Computed values

## ScZrCoZn (P4mm, No. 99)
GGA-PBEsol results
ΔH_f: -0.3 eV atom⁻¹

## Fe3InSn2 (P6/mmm, No. 191)
rev-vdW-DF2 results
remark: not the ground state
ΔH_f: 0.0 eV atom⁻¹